First-principles data

## InAlP2 (P-4m2) with Zn on 6.25% of the In sites (6.8×10²⁰ cm⁻³), ordered alloy, periodic array of neutral dopants, at the undoped r2SCAN lattice, no spin-orbit coupling
TASK on r2SCAN geometries results
remark: the same calculation in HSE06 missed its lab check; the band edge that is followed isn't the host's outermost in this method
computed bandgap shift of the undoped host with the same number of holes and a uniform compensating background: 0.032 eV